AlN(0001) with 6.0 × 10¹⁴ HCl/cm² adsorbed on an initial termination of 75% Al–OH and 25% Al–H<sub>2</sub>O, 1.00 nm² slab cell by r²SCAN+rVV10 (remark: a rebuilt layer, which a real surface needn't reach; from a provisional projection; the polar slab has an unscreened field; the starting surface has a lower form) => bond-averaged Cl-Al ICOHP for added Cl atoms with Al coordination number 1 -6.34 eV, ⟨ICOBI⟩(Cl–Al), added Cl, CN_Al = 1 0.72